Simulation summary

Compound & Symmetry & Functional & Remark & Direct optical absorption onset E$_{onset}$ at 1 μm⁻¹ [eV] & Calculated absorption onset energy minus bandgap [eV] & Direct optical absorption onset E$_{onset}$ at 10 μm⁻¹ [eV] & α$_{dir}$(589 nm) [per μm] & Theoretical maximum power conversion efficiency of a 0.5 μm thick solar cell from direct absorption [%] \\
\hline
C12H12F6N2O4Si & P21/c & r²SCAN+rVV10 shifted to the HSE06 gap & - & 4.81 & 0.25 & 5.04 & 0.00 & 0.0 \\
trigonal FeLuO$_{6}$Po & P$\bar{3}$1c, No. 163 & r²SCAN+U shifted to the HSE06 gap & - & 3.01 & 0.30 & 3.25 & 0.00 & 4.4 \\
orthorhombic CuNaS$_{3}$Th & Cmcm, No. 63 & r²SCAN shifted to the HSE06 gap & - & 3.17 & 0.34 & 3.76 & 0.00 & 3.0 \\
triclinic Ag(C$_{6}$H$_{6}$N$_{4}$)(PF$_{6}$) & P$\bar{1}$, No. 2 & r²SCAN+rVV10 shifted to the HSE06 gap & - & 4.79 & 0.19 & 5.15 & 0.00 & 0.0 \\
triclinic C$_{17}$H$_{14}$N$_{2}$O & P$\bar{1}$, No. 2 & r²SCAN+rVV10 shifted to the HSE06 gap & - & 4.13 & 0.03 & 4.19 & 0.00 & 0.0 \\
monoclinic AgO$_{5}$SnV & C2/c, No. 15 & r²SCAN shifted to the HSE06 gap & - & 3.28 & 0.48 & 3.70 & 0.00 & 2.7 \\
monoclinic C$_{5}$H$_{6}$N$_{6}$ & P2/c, No. 13 & r²SCAN+rVV10 shifted to the HSE06 gap & - & 6.10 & 0.07 & 6.18 & 0.00 & 0.0 \\
orthorhombic AgF$_{5}$Mg$_{2}$ & Cmcm, No. 63 & r²SCAN shifted to the HSE06 gap & - & 5.55 & 1.27 & 8.10 & 0.00 & 0.0 \\
triclinic C$_{6}$H$_{5}$O$_{2}$N & P$\bar{1}$, No. 2 & r²SCAN+rVV10 shifted to the HSE06 gap & - & 4.35 & 0.02 & 4.59 & 0.00 & 0.0 \\
triclinic Tm$_{2}$(C$_{2}$O$_{4}$)$_{3}$·6H$_{2}$O & P$\bar{1}$, No. 2 & r²SCAN+rVV10 shifted to the HSE06 gap & 4f levels left out & 5.31 & 0.10 & 6.33 & 0.00 & 0.0 \\
orthorhombic SiSe2 & Ibam & r²SCAN+rVV10 shifted to the HSE06 gap & - & 3.44 & 0.82 & 3.97 & 0.00 & 1.7 \\
Rb3NaCr2O8 & P-3m1 & r²SCAN shifted to the HSE06 gap & - & 4.57 & 0.03 & 4.65 & 0.00 & 0.0 \\
tetragonal C$_{4}$H$_{6}$CuN$_{3}$ & I$\bar{4}$2d, No. 122 & r²SCAN+rVV10 shifted to the HSE06 gap & - & 3.90 & 0.21 & 3.99 & 0.00 & 0.1 \\
BeMnSe2 & I-42d & r²SCAN shifted to the HSE06 gap & - & 3.51 & 0.00 & 3.61 & 0.00 & 1.2 \\
X2-YSO & - & r²SCAN shifted to the HSE06 gap & - & 6.68 & 0.16 & 7.38 & 0.00 & 0.0 \\
tetragonal BaK$_{2}$O$_{7}$Pa$_{2}$ & I4/mmm, No. 139 & r²SCAN shifted to the HSE06 gap & - & 5.47 & 0.44 & 6.03 & 0.00 & 0.0 \\
orthorhombic Ca$_{3}$Se$_{4}$Sr & Cmmm, No. 65 & r²SCAN+rVV10 shifted to the HSE06 gap & - & 3.79 & 0.82 & 3.93 & 0.00 & 0.3 \\
orthorhombic BiCaO$_{5}$Ta & Pbca, No. 61 & r²SCAN shifted to the HSE06 gap + spin-orbit coupling & - & 4.18 & 0.15 & 4.59 & 0.00 & 0.0 \\
monoclinic BO$_{8}$PPb$_{4}$ & P2$_{1}$/c, No. 14 & r²SCAN shifted to the HSE06 gap & - & 4.01 & 0.10 & 4.20 & 0.00 & 0.0 \\
C6H14O & C2/m & r²SCAN+rVV10 shifted to the HSE06 gap & - & 7.34 & 0.53 & 8.71 & 0.00 & 0.0 \\
Ca3UO6 & R-3 & r²SCAN shifted to the HSE06 gap & - & 4.71 & 0.55 & 5.26 & 0.00 & 0.0 \\
trigonal O$_{6}$SiTeZn & P$\bar{3}$1c, No. 163 & r²SCAN shifted to the HSE06 gap & - & 4.83 & 0.27 & 5.77 & 0.00 & 0.0 \\
orthorhombic AlF$_{6}$FrMg & Imma, No. 74 & r²SCAN shifted to the HSE06 gap & - & 9.16 & 0.13 & 10.14 & 0.00 & 0.0 \\
orthorhombic BaEu$_{2}$O$_{5}$Zn & Pnma, No. 62 & r²SCAN shifted to the HSE06 gap & - & 2.98 & 0.02 & 3.08 & 0.00 & 4.8 \\